- Au₂AsPO₈ (C2), +1.5% equibiaxial strain in (001): PBE maximum first-shell As–neighbour separation r_max 1.738 angstrom, lattice strain perpendicular to the (001) planes -1.324 %
- Ag, at 4.5 GPa: LAK theoretical band gap E_g 0.0 eV; vs measured: Ag (Fm-3m) at ambient pressure: band gap 0 eV (a metal, no gap)